Computed values

We ran HSE06@PBE on the cubic CdTe(110) surface (F-43m, no. 216) (13.8 Å film) and found that its VBM depth below vacuum is 5.63 eV. Measurements on it find an ionisation energy of 5.78 eV ((110) face, photothreshold).